Computed values

crystal, space group, case, theory, E_vac − E_CBM [eV]
MgInGaF₆, No. 149, "(21̄1̄4) facet, MgInGaF₆-terminated, with MgInGaF₆ beneath, from the bulk band edges", DFT-r2SCAN, 2.59
Ba₂Mn₂Sb₂O, No. 194, "(0001) facet, Mn-terminated, with Sb beneath, from the bulk band edges", DFT-HSE06, 3.54
chloropyromorphite (Pb₅(PO₄)₃Cl), -, "(101̄2) facet, terminated by O (out of Pb₂O), with O (out of Pb₂O₂), O, a half-occupied layer of Pb₂P₂O₂, Pb₂O (out of Pb₂O₂), 2 Pb (out of Pb₂O) and O beneath, from the bulk band edges", DFT-HSE06, 2.49
Mg2TaN3, Cmc21, "(100) surface, ending in Mg over N, from the bulk band edges", DFT-r2SCAN, 1.55
In₂GeSe₄, No. 12, "(110) facet, Se-terminated, with In beneath, from the bulk band edges", DFT-HSE06, 4.73
Cu₃Fe₄V₆O₂₄, No. 1, "(011̄) facet, O-terminated, with a half-occupied layer of Cu₂O₂ and VO₂ beneath, from the bulk band edges", r2SCAN+U, 5.73
LaMg₂ZnP₃, No. 194, "(101̄0) facet, terminated by Mg₂P (out of Mg₂ZnP₃), with ZnP₂ (out of Mg₂ZnP₃) and 2 La beneath, from the bulk band edges", DFT-HSE06, 3.72
NH₄Sn(SO₄)F, No. 14, "(001) facet, terminated by HO (out of HO₂), with O, NS (out of NHS), H (out of NHS), O, 2 H, F, O (out of HO₂), Sn, Sn, HO₂, F, O, 2 H, O, NHS, NHS, O, 2 H, O, F, HO₂ and Sn beneath, from the bulk band edges", DFT-HSE06, 2.51